1. NiAs-type AlAs, Br incorporated on the As sublattice, 1 in 24: PBEsol N(E) within ~0.4 eV of E_F 0.188 states/eV per atom
2. WPtCu(100) slab in P4/nmm, slab thickness = 4.1 Å: r2SCAN mean NN distance 2.504 Å, distance between the top and bottom atomic planes of the slab 3.161 Å, minimum interatomic distance 2.320 Å
3. In3GaAl3P7 in R3m, tin substituting for indium (SnIn) (site 1 of 3), 1 in every 9 substituted: PBEsol (remark: doubtful: it relaxed to a cell whose proportions differ from the given one's by over 8%) substitution energy E_sub 1.15 eV
4. Sr2ZnNAs in P21/m: PBEsol avg. distance from As to its 2 NNs 2.444 Å
5. Mo9NiSi6 in C2, neutral missing molybdenum atom (VMo) (6-fold site), supercell size: 32 atoms, reference: pure elements: MACE-MPA-0 (machine-learned potential) ΔE_f 1.69 eV
6. HfTiSe3Te in P21/m, neutral selenium self-interstitial (Se_i), 24-atom supercell: HSE06+D3(BJ) N(E) within ~0.4 eV of E_F 0.194 states/eV per atom
7. Li2BaMg2Si2(10-10) slab in R-3m, slab thickness = 6.5 Å: r2SCAN WF 3.15 eV
8. Ti2Pd2In, (100) surface slab, roughly 11 angstroms thick, using the ordered phase's crystallographic axes, outermost palladium atoms replaced by platinum: r2SCAN (remark: doubtful: the cells may be in different spin or electronic states, so their differences needn't come from the stated change) WF 3.90 eV
9. Pd2In3 in P-3m1, Nb substituting for Pd, 16.7% Nb: r2SCAN cell length a 4.615 Å, lattice parameter c 5.578 Å, average nearest-neighbor distance at the 11-coordinate dopant site 2.923 Å, change in average atomic volume 3.037 %
10. VOF (vanadium(III) oxyfluoride) in P41212, (100)-oriented surface, slab thickness = 9.2 Å: r2SCAN largest atomic spin magnetic moment 1.716 Bohr magnetons
11. Zr3Co2PtAl3(10-10) slab in P-62m, slab thickness = 6.0 Å: PBEsol surface energy γ 2.33 J/m^2
12. CaCd3Zn2N2As2 in Pm: r2SCAN ΔH_f -0.18 eV per atom